First-principles data

O(2×1)/Mo(110) with threefold-hollow adsorption at θ_O = 0.5, Br atom (bonded to 3 Mo of the surface) of reacted HBr (split into Br (on Mo) and H (on Mo)), coverage 0.89 per nm²
functional: RPBE ΔSCF on r2SCAN+rVV10 geometries
remark: other products may be lower
Br 3d5/2 binding energy (referenced to the Fermi level, calibrated to one measured line): 69.23 eV